{"compound": "BaTiSe2H2", "space_group": "Pmm2", "method": "HSE06", "calculated widest gap near the Fermi level [eV]": 1.204, "calculated gap between filled and empty levels [eV]": 1.204}
{"compound": "(110) HfW surface", "space_group": "Pm-3m", "system": "film thickness 9.3 Å", "method": "PBEsol", "mean distance to the nearest neighbour [Å]": 2.757, "distance between the film's outermost nuclei [Å]": 6.995, "shortest distance between two atoms [Å]": 2.739}
{"compound": "(100) MnP-type nickel monosilicide surface", "space_group": "Pnma", "system": "film thickness 10.2 Å", "method": "revPBE", "remark": "doubtful: it includes the strain energy of another functional's geometry", "surface energy [J/m2]": 2.07}
{"compound": "ordered Sn0.25Si0.75", "space_group": "R3m", "system": "Ge substituting for Si (Ge_Si) (next to 3 Si and 1 Sn), on 1 of 21 sublattice sites", "method": "PET-OMat-S (machine-learned potential)", "substitution energy [eV]": -0.14}
{"compound": "Hf2AuAl3", "space_group": "R-3m", "system": "Zr substituting for Hf, 12.5% Zr", "method": "LDA", "lattice constant a [Å]": 5.243, "lattice constant c [Å]": 12.62, "mean distance from the doped site to its 16 nearest neighbours [Å]": 3.094, "change in volume per atom [%]": 0.292}
{"compound": "InBP2", "space_group": "P3m1", "method": "PBE", "volume [Å³/atom]": 18.4}
{"compound": "RhCo", "space_group": "R-3m", "system": "Cu substituting for Co (Cu_Co), on 1 of 16 sublattice sites", "method": "PET-OMat-S (machine-learned potential)", "substitution energy [eV]": 0.06}
{"compound": "RuCuAl4", "space_group": "I422", "system": "neutral C interstitial, 24-atom cell", "method": "PBEsol", "density of states within about 0.4 eV of the Fermi level [states/eV per atom]": 0.412}